## Mo3Ag2Cu3 (No. 38)
HSE06 results
calculated electronic band gap: 0.0 eV

## AgHg2BS4 (No. 82)
r²SCAN results
heat of formation: -0.3 eV/atom